Sn$_{2}$CGe in P6$_{3}$mc, (10$\bar{1}$0) slab, 13.5 Å slab by PBEsol (remark: doubtful) -> density of states N(E) averaged over approximately E$_{F}$ ± 0.2 eV 0.477 states/eV per atom
Au$_{2}$Al, film, in (110) orientation,, ca. 9 Å thick by PBE (remark: doubtful) -> density of states N(E) averaged over approximately E$_{F}$ ± 0.2 eV 0.255 states/eV per atom
CaGa2 in P63/mmc, (10-10) surface, 7.8 Å film by PBE -> density of states N(E) averaged over approximately E$_{F}$ ± 0.2 eV 0.740 states/eV per atom
ordered Zr$_{0.8}$Ti$_{0.2}$C in C2/m, (100) slab, 19.0 Å slab by r2SCAN -> density of states N(E) averaged over approximately E$_{F}$ ± 0.2 eV 0.272 states/eV per atom
Hf$_{2}$ZrCN$_{2}$ in P$\bar{3}$m1, (10$\bar{1}$0) slab, 8.4 Å slab by PBEsol -> density of states N(E) averaged over approximately E$_{F}$ ± 0.2 eV 0.327 states/eV per atom
4H-Ag, (0001) slab, 4.7 Å slab by PBE+rVV10L (remark: doubtful) -> density of states N(E) averaged over approximately E$_{F}$ ± 0.2 eV 0.298 states/eV per atom
PtNiSi2 in Pmn21, (100) surface, 7.0 Å film by PBEsol -> density of states N(E) averaged over approximately E$_{F}$ ± 0.2 eV 0.407 states/eV per atom
TaVC$_{2}$ in P4/mmm by LDA -> density of states N(E) averaged over approximately E$_{F}$ ± 0.2 eV 0.492 states/eV per atom, average Fermi velocity 5.298 10⁵ m/s